Calculated properties

WTaS$_2$Se$_2$, 2D slab | WC (remark: doubtful) | work function 4.92 eV
WNbS$_4$, 2D slab | DFT (LDA) | work function 6.20 eV
TiSSe, 2D slab | DFT (LDA) | work function 5.64 eV
SnSeTe, 2D slab | DFT (PBEsol) (remark: doubtful) | work function 5.31 eV
Bi$_2$CuS$_4$, 2D slab | DFT (PBEsol) | work function 5.72 eV
FeNiO4, sheet | DFT (LDA) | work function 7.72 eV
WNbSe$_4$, 2D slab | WC | work function 5.40 eV
ZrNbS$_2$Te$_2$, 2D slab, -1.2% in-plane biaxial strain | DFT (LDA) | work function 4.96 eV